DFT results

compound  space group  case  functional  remark  result
PdNi$_{2}$  Immm, orthorhombic  -  PBEsol  -  net spin moment 0.55 μB/atom
In$_{2}$AlGaO$_{6}$  P-6m2, hexagonal  -  SevenNet-0 (machine-learned potential)  -  formation enthalpy -2.03 eV/atom
Zr$_{2}$TaCo$_{3}$  Cm, monoclinic  -  EAM (force field)  doubtful: it relaxed to a cell whose proportions differ from the given one's by over 8%; without LO-TO splitting  highest phonon wavenumber at q = 0 (without LO–TO splitting) 273 cm⁻¹
Bi$_{2}$Sb$_{2}$S$_{3}$Se$_{3}$  R3m, rhombohedral  +1.5% uniaxial strain along [1-100]  revPBE+D3  doubtful: the gap is so narrow that the bands may be inverted  electron effective mass m* 0.20 m_e
Mg2CdSnSe4  Pmm2  -  vdW-DF  -  volume 31.5 Å³ per atom
Al$_{2}$GaInP$_{4}$  P3m1, trigonal  P3m1 order with 10% unlike pairs  MACE-MPA-0 (machine-learned potential)  -  volume 22.2 Å³ per atom
In$_{3}$GaTe$_{2}$Se$_{2}$  P3m1, trigonal  +1% biaxial strain in the (0001) plane  PET-OMAD-S+D3(BJ) (machine-learned potential)  -  strain energy 1.399 meV atom⁻¹; average in-plane stress (σ$_{xx}$ + σ$_{yy}$)/2 (tensile > 0) 0.746 GPa
W$_{2}$MoReS$_{8}$  P3m1, trigonal  +1.2% uniaxial strain along [11-20]  PBE+D3(BJ)  -  ⟨ε$_{⊥}$⟩ -0.202 %